- ruthenium (P6$_3$/mmc), atomic F adsorbate on the (0001)-oriented surface, unreconstructed, with the A step (close-packed, with a square microfacet), on the vicinal (01-19) surface with terraces 10.5 Å wide on average, between A and B steps in turn, one F per 8.1 Å of step, with F in the terrace's middle, in an fcc hollow, bonded to 3 Ru of the terrace: PBEsol (remark: converged only to about 0.04 eV) change in the work function from the clean surface's 0.07 eV
- copper (Fm$\bar{3}$m), foreign Mo atom on the (111) crystal face, unreconstructed, with the B step (close-packed, with a triangular microfacet), on the vicinal (332) surface with terraces 11.7 Å wide, one Mo per 7.6 Å of step, with Mo attached to the step as an adatom: PBEsol (remark: converged only to about 0.04 eV) change in the work function from the clean surface's -0.22 eV